Relaxed structures from a DFT study of these cases:
- MoCl5 adsorbed on a full inhibitor layer of butyltrihydroxysilane (bound by Si(nBu)(OH)3 → SiC4H11O3* + ½ H2; 5.2 per nm²) on bare Mo(110)
- the reaction [C4H11O3Si]H* + MoCl5 → [C4H11O3Si]MoCl4* + HCl at a full inhibitor layer of butyltrihydroxysilane (bound by Si(nBu)(OH)3 → SiC4H11O3* + ½ H2; 5.2 per nm²) on bare Mo(110)
- the reaction MoCl5 → MoCl4* + Cl* at a full inhibitor layer of butyltrihydroxysilane (bound by Si(nBu)(OH)3 → SiC4H11O3* + ½ H2; 5.2 per nm²) on bare Mo(110)
- MoCl5 adsorbed on a full inhibitor layer of butyltrihydroxysilane (bound by Si(nBu)(OH)3 → SiC4H11O3* + ½ H2; 5.2 per nm²), less one molecule per cell, on bare Mo(110)
- the reaction MoCl5 → MoCl4* + Cl* at a full inhibitor layer of butyltrihydroxysilane (bound by Si(nBu)(OH)3 → SiC4H11O3* + ½ H2; 5.2 per nm²), less one molecule per cell, on bare Mo(110)

They can include metastable forms and reference structures, such as a clean host or a free molecule. Learned potentials proposed many of the starting structures, and made any amorphous part.

A slab (C28Cl5H77Mo89O21Si7, net moment 3 μB), relaxed in r2SCAN+rVV10 with the first 44 atoms held:
227
Lattice="12.9631 0 0 -6.1003 11.8623 0 0 0 32.5" pbc="T T F"
Mo 6.482 0 6
Mo 9.15 0.539 6
Mo 11.819 1.078 6
Mo 1.525 1.618 6
Mo 4.194 2.157 6
Mo 6.863 2.696 6
Mo 9.532 3.235 6
Mo -0.762 3.774 6
Mo 1.906 4.314 6
Mo 4.575 4.853 6
Mo 7.244 5.392 6
Mo -3.05 5.931 6
Mo -0.381 6.47 6
Mo 2.288 7.01 6
Mo 4.957 7.549 6
Mo 7.625 8.088 6
Mo -2.669 8.627 6
Mo 0 9.166 6
Mo 2.669 9.706 6
Mo 5.338 10.245 6
Mo -4.957 10.784 6
Mo -2.288 11.323 6
Mo 0 0 8.223
Mo 2.669 0.539 8.223
Mo 5.338 1.078 8.223
Mo 8.007 1.618 8.223
Mo 10.676 2.157 8.223
Mo 0.381 2.696 8.223
Mo 3.05 3.235 8.223
Mo 5.719 3.774 8.223
Mo 8.388 4.314 8.223
Mo -1.906 4.853 8.223
Mo 0.763 5.392 8.223
Mo 3.431 5.931 8.223
Mo 6.1 6.47 8.223
Mo 8.769 7.01 8.223
Mo -1.525 7.549 8.223
Mo 1.144 8.088 8.223
Mo 3.813 8.627 8.223
Mo 6.482 9.166 8.223
Mo -3.813 9.706 8.223
Mo -1.144 10.245 8.223
Mo 1.525 10.784 8.223
Mo 4.194 11.323 8.223
Mo 9.155 0.536 10.444
Mo 1.519 1.621 10.445
Mo 4.201 2.162 10.434
Mo 6.874 2.702 10.427
Mo -0.773 3.747 10.428
Mo -3.046 5.926 10.44
Mo 4.945 7.549 10.447
Mo 7.621 8.088 10.443
Mo -2.67 8.631 10.422
Mo 5.33 10.235 10.45
Mo -2.286 11.326 10.415
Mo 11.808 1.076 10.469
Mo 9.533 3.242 10.47
Mo 1.902 4.315 10.468
Mo 4.59 4.874 10.454
Mo 7.249 5.411 10.453
Mo -0.386 6.461 10.492
Mo 2.275 7.01 10.486
Mo 0.006 9.155 10.465
Mo 2.663 9.7 10.473
Mo -4.96 10.796 10.45
Mo 0.39 11.855 10.462
Mo -3.782 9.702 12.546
Mo 2.662 0.526 12.627
Mo 5.322 1.077 12.564
Mo 7.974 1.659 12.645
Mo 10.683 2.217 12.643
Mo 3.076 3.191 12.568
Mo 5.737 3.805 12.62
Mo 8.421 4.349 12.601
Mo 0.775 5.236 12.588
Mo 8.789 7.07 12.639
Mo -1.517 7.525 12.587
Mo 3.808 8.692 12.603
Mo 6.384 9.197 12.589
Mo -1.174 10.244 12.629
Mo 1.509 10.828 12.629
Mo -6.08 11.827 12.557
Mo 0.397 2.62 12.663
Mo -1.906 4.854 12.683
Mo 3.536 5.893 12.663
Mo 6.155 6.55 12.673
Mo 4.144 11.352 12.683
Mo 1.1 8.086 12.758
H 1.933 6.486 13.417
O -0.307 7.409 14.33
O 6.619 10.433 14.465
O 5.679 3.822 14.64
O -1.167 10.354 14.642
O 2.476 0.43 14.707
O 7.868 1.885 14.654
O -1.857 5.278 14.688
O 4.371 11.535 14.74
O 5.453 1.08 14.82
O 3.181 3.045 14.773
O 3.882 5.711 14.839
O 6.324 6.472 14.808
Cl 2.547 8.576 14.829
H 7.549 10.215 14.789
H 6.248 1.679 14.93
O 10.439 2.263 14.922
O 0.718 2.421 14.95
H 4.16 3.099 14.945
O 8.756 4.347 14.859
O 8.647 7.237 14.881
O -3.986 9.83 14.865
O 1.274 11.103 14.888
H 9.59 4.898 14.984
O 0.664 5.093 15.03
H 7.667 6.875 15.026
H -3.629 10.77 15.035
H 10.514 1.269 15.051
H 0.535 3.354 15.219
Si -0.651 6.147 15.347
Si 2.229 1.848 15.426
Si 8.929 2.796 15.444
Si 5.422 5.244 15.383
H 5.236 8.45 15.448
H -1.605 9.039 15.415
H 2.057 11.302 15.435
Si -0.268 11.423 15.433
H 1.481 5.356 15.491
H 3.345 6.163 15.537
Si 5.415 10.723 15.665
Si -3.704 8.455 15.807
O -2.114 8.358 15.932
O 5.047 9.139 16.112
H -5.55 11.401 16.82
H -0.355 1.738 17.07
C 6.351 11.446 17.094
H 3.71 1.593 17.211
C 2.62 1.747 17.222
C 8.541 2.664 17.236
C 5.461 4.896 17.199
C -0.865 6.311 17.181
H -1.77 11.343 17.175
C -0.672 11.275 17.213
H 7.518 3.061 17.286
H 5.675 3.823 17.288
H -1.932 6.511 17.324
Cl 2.555 6.451 17.318
H 8.417 1.587 17.387
Mo 3.167 8.806 17.443
Cl 3.241 11.196 17.404
H -0.891 4.174 17.544
H -0.348 7.202 17.548
C 8.511 8.553 17.488
H 7.425 8.699 17.466
H -0.465 10.23 17.472
H 11.065 1.147 17.633
H 2.579 3.875 17.597
H 4.452 5.023 17.593
H 2.208 0.831 17.656
C 12.139 0.963 17.681
H 7.457 5.484 17.797
H 6.259 6.765 17.924
H -3.954 10.618 17.864
H 6.218 10.687 17.876
H 0.597 4.978 18.018
C -0.486 5.085 18.007
H 8.662 7.573 17.96
H 5.804 1.37 18.099
C 2.298 2.947 18.105
C 6.417 5.694 18.079
C 5.942 0.306 18.339
H 1.22 3.002 18.263
H 10.407 2.984 18.305
H -2.685 9.5 18.302
C -3.77 9.645 18.329
C 9.346 3.225 18.406
H 9.283 4.318 18.418
H 7.015 0.15 18.468
Cl 1.258 8.989 18.783
C -0.379 1.092 19.14
H 0.686 0.844 19.223
Cl 4.634 8.586 19.239
H 4.088 2.893 19.28
H -0.467 2.143 19.436
H -2.075 5.249 19.449
H 4.157 0.148 19.525
C 3.005 2.892 19.453
C -0.983 5.175 19.45
H 8.848 1.554 19.639
C 6.196 5.382 19.553
C -0.867 11.841 19.649
C 8.816 2.647 19.718
H 6.243 4.296 19.701
H 7.756 2.901 19.808
H 5.179 5.686 19.816
H -0.729 7.296 19.842
H 7.664 9.454 19.84
C -4.227 9.677 19.79
H -0.743 10.77 19.843
H 2.776 1.937 19.941
H 2.816 5.009 19.892
H 5.78 11.029 19.898
H -0.75 4.234 19.96
C 11.788 0.232 20.112
H 10.724 0.471 20.068
H 8.218 5.813 20.192
C -0.407 6.336 20.244
H 0.684 6.336 20.226
H -3.413 7.706 20.221
H -4.107 10.691 20.187
C 2.623 4.045 20.369
H 7.096 7.165 20.367
C 7.192 6.082 20.459
H 1.56 4.008 20.618
H 5.653 1.85 20.672
C -3.431 8.709 20.655
H -2.395 9.042 20.745
C 5.757 0.774 20.835
H 10.608 2.79 20.932
H 6.816 0.563 21.002
C 9.558 3.086 20.971
H 12.128 0.392 21.137
H 9.523 4.168 21.105
H 3.185 4.013 21.304
H -0.732 6.288 21.286
H 7.044 5.82 21.508
H -3.848 8.624 21.659
H 5.218 0.525 21.751
H 9.119 2.627 21.859

A slab (C28Cl5H77Mo89O21Si7, net moment 3 μB), relaxed in r2SCAN+rVV10 with the first 44 atoms held:
227
Lattice="12.9631 0 0 -6.1003 11.8623 0 0 0 32.5" pbc="T T F"
Mo 6.482 0 6
Mo 9.15 0.539 6
Mo 11.819 1.078 6
Mo 1.525 1.618 6
Mo 4.194 2.157 6
Mo 6.863 2.696 6
Mo 9.532 3.235 6
Mo -0.762 3.774 6
Mo 1.906 4.314 6
Mo 4.575 4.853 6
Mo 7.244 5.392 6
Mo -3.05 5.931 6
Mo -0.381 6.47 6
Mo 2.288 7.01 6
Mo 4.957 7.549 6
Mo 7.625 8.088 6
Mo -2.669 8.627 6
Mo 0 9.166 6
Mo 2.669 9.706 6
Mo 5.338 10.245 6
Mo -4.957 10.784 6
Mo -2.288 11.323 6
Mo 0 0 8.223
Mo 2.669 0.539 8.223
Mo 5.338 1.078 8.223
Mo 8.007 1.618 8.223
Mo 10.676 2.157 8.223
Mo 0.381 2.696 8.223
Mo 3.05 3.235 8.223
Mo 5.719 3.774 8.223
Mo 8.388 4.314 8.223
Mo -1.906 4.853 8.223
Mo 0.763 5.392 8.223
Mo 3.431 5.931 8.223
Mo 6.1 6.47 8.223
Mo 8.769 7.01 8.223
Mo -1.525 7.549 8.223
Mo 1.144 8.088 8.223
Mo 3.813 8.627 8.223
Mo 6.482 9.166 8.223
Mo -3.813 9.706 8.223
Mo -1.144 10.245 8.223
Mo 1.525 10.784 8.223
Mo 4.194 11.323 8.223
Mo 9.153 0.537 10.444
Mo 1.515 1.621 10.441
Mo 4.205 2.169 10.429
Mo 6.875 2.704 10.424
Mo -0.77 3.743 10.43
Mo -3.044 5.923 10.439
Mo 4.948 7.55 10.447
Mo 7.622 8.088 10.446
Mo -2.671 8.628 10.424
Mo -2.291 11.325 10.414
Mo 11.806 1.074 10.469
Mo 9.534 3.239 10.469
Mo 1.904 4.316 10.468
Mo 4.59 4.877 10.453
Mo 7.25 5.412 10.452
Mo -0.385 6.46 10.493
Mo 2.274 7.013 10.485
Mo 0.003 9.156 10.465
Mo 2.664 9.701 10.47
Mo 5.331 10.236 10.457
Mo -4.966 10.787 10.453
Mo 0.39 11.856 10.463
Mo 2.658 0.531 12.557
Mo 5.333 1.083 12.562
Mo 7.975 1.664 12.65
Mo 10.685 2.213 12.646
Mo 3.08 3.194 12.564
Mo 5.734 3.804 12.611
Mo 8.42 4.34 12.598
Mo 0.779 5.236 12.588
Mo 8.792 7.065 12.637
Mo -1.521 7.523 12.589
Mo 3.813 8.693 12.604
Mo 6.384 9.199 12.608
Mo -3.775 9.695 12.572
Mo -1.191 10.253 12.63
Mo 1.508 10.823 12.632
Mo -6.072 11.815 12.579
Mo 0.396 2.614 12.655
Mo -1.901 4.853 12.683
Mo 3.534 5.898 12.664
Mo 6.152 6.542 12.676
Mo 4.134 11.356 12.69
Mo 1.101 8.097 12.752
H 1.933 6.493 13.413
O -0.293 7.414 14.313
O 6.661 10.448 14.405
O 5.648 3.799 14.643
O -1.196 10.376 14.642
O 7.868 1.884 14.66
O -1.848 5.286 14.686
O 4.372 11.545 14.733
O 2.491 0.49 14.753
O 5.449 1.08 14.821
O 3.208 3.035 14.782
O 8.754 4.34 14.845
O 3.871 5.704 14.843
O 6.306 6.446 14.808
Cl 2.546 8.574 14.824
H -5.08 10.096 14.779
H 6.239 1.684 14.936
O 10.441 2.254 14.917
H 4.202 3.118 14.928
O 8.64 7.152 14.859
O -4.045 9.809 14.851
O 1.262 11.098 14.89
H 10.51 1.253 15.043
O 0.733 2.454 14.985
H 9.568 4.909 14.983
O 0.671 5.108 15.047
H 7.659 6.806 15.007
H -3.598 11.426 15.102
H 0.546 3.404 15.209
Si -0.652 6.168 15.344
Si 8.937 2.792 15.443
Si 5.407 5.223 15.389
H 5.219 8.46 15.43
H -1.668 9.058 15.385
Si -0.274 11.423 15.435
Si 2.229 1.932 15.5
H 1.485 5.385 15.504
H 3.352 6.182 15.539
H 2.04 11.269 15.461
Si 5.494 10.723 15.571
O -2.164 8.332 15.848
Si -3.761 8.427 15.751
O 5.063 9.167 16.083
H -5.559 11.38 16.871
H -0.362 1.749 17.016
C 6.326 11.455 17.065
C 8.55 2.71 17.237
C 5.435 4.847 17.202
C -0.849 6.355 17.174
H -1.789 11.344 17.176
C -0.69 11.28 17.215
H 3.696 1.627 17.294
C 2.605 1.775 17.286
H 7.531 3.12 17.265
H 5.737 3.794 17.275
Cl 2.625 6.486 17.34
H -1.912 6.568 17.33
H 8.415 1.643 17.435
C 8.464 8.502 17.44
H 7.381 8.671 17.423
Mo 3.179 8.866 17.421
Cl 3.152 11.249 17.37
H 11.036 1.177 17.525
H -0.876 4.218 17.54
H 4.4 4.869 17.545
H -0.318 7.244 17.527
H -0.483 10.235 17.476
C 12.105 0.984 17.618
H 2.183 0.847 17.686
H 2.546 3.895 17.721
H -3.959 10.554 17.84
H 6.127 10.711 17.846
H 8.598 7.514 17.899
H 0.616 5.022 18.007
C -0.468 5.129 18.001
H 7.338 5.49 18
H 6.124 6.76 17.952
H 5.791 1.375 18.1
C 2.251 2.952 18.192
C 6.271 5.696 18.157
C 5.924 0.311 18.341
H 1.169 3.001 18.316
H 9.369 4.41 18.302
H -2.716 9.405 18.275
C -3.798 9.571 18.297
H 10.39 2.99 18.356
C 9.348 3.318 18.388
H 6.996 0.151 18.469
Cl 1.248 9.001 18.75
C -0.469 1.133 19.092
H 0.58 0.84 19.226
Cl 4.613 8.686 19.246
H -0.523 2.194 19.361
H 4.006 2.853 19.414
C -0.961 5.219 19.444
H -2.051 5.306 19.44
H 4.141 0.175 19.538
C 2.919 2.856 19.557
C 5.893 5.43 19.61
H 8.625 1.806 19.71
C 8.722 2.898 19.718
C -0.884 11.851 19.653
H 7.698 3.283 19.757
H 5.879 4.347 19.787
H 4.868 5.78 19.76
H -0.693 7.335 19.846
H 7.609 9.455 19.786
C -4.269 9.6 19.752
H -0.775 10.778 19.844
H 5.571 11.125 19.864
H 10.573 0.624 19.956
H 2.67 1.891 20.014
H -0.741 4.273 19.95
H 2.707 4.961 20.026
C 11.622 0.335 20.05
H -3.614 7.562 20.143
C -0.376 6.372 20.244
H 0.715 6.366 20.223
H -4.076 10.592 20.176
C 2.517 3.99 20.487
H 7.849 5.764 20.471
H 6.81 7.193 20.45
C 6.821 6.111 20.599
C -3.555 8.553 20.599
H 5.701 1.853 20.663
H 1.451 3.94 20.723
H -2.497 8.804 20.702
C 5.763 0.775 20.835
H 6.814 0.527 21.006
H 10.492 2.909 20.97
C 9.482 3.322 20.965
H 9.569 4.408 21.042
H 11.928 0.505 21.085
H -0.7 6.32 21.286
H 3.07 3.95 21.427
H 6.528 5.912 21.631
H -3.986 8.477 21.599
H 5.215 0.552 21.752
H 8.973 2.968 21.864
